| Crystal | Space group | Case | Theory | Atomic volume [Å3/atom] |
|---|---|---|---|---|
| In₅PN₂Sb₂ | C2/m | - | DFT-HSE06 | 20.3 |
| SnZn₂Te₂Se₂ | P2 | at 2 gigapascals | DFT (LDA) | 25.7 |